Calculated properties

With r2SCAN meta-GGA, we obtain for Mg2NiIr2Si (Cmcm) a magnetic moment of 0.0 μB/atom. Calculations on RuZn3H (Imma, #74) with r2SCAN meta-GGA yield a volume of 11 Å³/atom. Calculations on Ba2(O2)(OH)2 (P2_1/c, #14) with HSE06 hybrid DFT yield a calculated band gap of 4.7 eV. With r2SCAN meta-GGA, we obtain for Mo2Ru2N (P6_3/mmc, #194) a bulk modulus of 321 GPa.